DFT results

* SrAgCuSi2 [I-4m2, tetragonal]: SevenNet-l3i5 (machine-learned potential) single-crystal elastic constant C44 37.26 GPa, Hill-averaged Poisson ratio 0.319, polycrystalline longitudinal sound velocity 4.599 km/s, speed of sound (shear waves, polycrystal) 2.372 km/s, ΘD (elastic) 295.8 K
* Cs3Cl2I [P-3m1, trigonal]: WC formation energy per atom -1.91 eV per atom
* RuOI2 [Immm, orthorhombic]: r²SCAN+D3(BJ) DOS within ~0.2 eV of EF 0.453 states/eV per atom, average Fermi velocity 5.373 10⁵ m/s
* AgLa2C3O9F [P-6m2, hexagonal]: r²SCAN (remark: without LO-TO splitting) highest Γ-point phonon frequency 1468 cm^-1
* ScHfZr2N [P4/mmm, tetragonal]: HSE (remark: doubtful: it includes the strain energy of another functional's geometry) formation energy per atom -0.73 eV per atom
* Mg2CdZnO4 [I-42m]: r²SCAN mean atomic volume 12.8 Å³/atom
* Ba2VO4 [I4/mmm, tetragonal]: PBEsol+DMFT largest local d moment surviving at long times in the paramagnet 0.960 μ_B, max. instantaneous d moment 1.558 μ_B
* cubic diamond (carbon): r²SCAN+D3(BJ)-ATM mean electronic dielectric constant ε∞ 5.783, directionally averaged long-wavelength refractive index 2.405, birefringence Δn (ne − no) 0.000 [measured: electronic permittivity 5.66 (diamond, square of optical refractive index), refractive index 2.42 (diamond, at 514.5 nm); C (graphite, P63/mmc): size of the birefringence 0.5 (single crystal)]
* BaGaBi [P3m1, trigonal]: GGA-PBEsol (remark: doubtful: the gap is so narrow that the bands may be inverted) me* 0.32 m0
* LaY5Mo2O12 [P1]: HSE net magnetization 0.30 μ_B/atom
* BeO [P42/mnm], +2.4% biaxial strain in the (100) plane: Tersoff (force field) E_strained − E_unstrained 13.05 meV per atom, average of the two in-plane principal stresses (tension taken as positive) 10.52 GPa
* Ni2Ga2Sn [P-3m1, trigonal], -1.5% biaxial strain in the (0001) plane: GGA-PBEsol (remark: doubtful) E_strained − E_unstrained 5.022 meV per atom
* Y3Au2Ag [P4/mmm, tetragonal]: GGA-PBEsol DOS within ~0.2 eV of EF 0.610 states/eV per atom, Drude ħω_p (rms average over x, y and z) 5.021 eV, Drude plasma frequency for light polarized in the basal plane 5.127 eV, unscreened plasma frequency along c 4.803 eV, directionally averaged resistivity–mean free path product 12.45 10⁻¹⁶ Ω m², ρ0λ within the basal plane 11.98 10⁻¹⁶ Ω m²
* Cu2FeSiS4 [I-42m, tetragonal]: r²SCAN (remark: not the ground state) formation energy per atom -0.60 eV per atom
* Mg2CdZnTe4 [Amm2]: r²SCAN computed VBM–CBM gap 1.91 eV
* scheelite-type CaZnF4: PBEsol+D3(BJ) formation energy per atom -3.14 eV per atom
* Cd2Be2S3Se [R3m, rhombohedral], -1% uniaxial strain along [1-100]: SOGGA11 computed VBM–CBM gap 1.76 eV
* CaRhGa3 [I4mm, tetragonal]: LDA mean atomic volume 18.3 Å³/atom
* Ba4N2FBr [R-3m, rhombohedral]: HSE wavenumber of the lowest-lying optical phonon at the Brillouin zone centre (negative if imaginary) 25.07 cm^-1
* ZnIn2SSe3 [P1, triclinic]: PET-OMat-S (machine-learned potential) shear modulus (VRH average) 16.96 GPa, E_VRH 42.83 GPa, Hill-averaged Poisson ratio 0.263, polycrystalline longitudinal sound velocity 3.294 km/s, speed of sound (shear waves, polycrystal) 1.869 km/s, ΘD (elastic) 204.8 K
* Ta8MnMo [P-1, triclinic], at 10 GPa: GGA-PBEsol (remark: without LO-TO splitting) highest Γ-point phonon frequency 249 cm^-1
* CaZr2Ir2 [I4/mmm, tetragonal]: r²SCAN formation energy per atom -0.78 eV per atom
* MgRuCoSi [F-43m]: r²SCAN mean atomic volume 12.2 Å³/atom
* MnInAl [Pmmm, orthorhombic]: HSE computed VBM–CBM gap 0.00 eV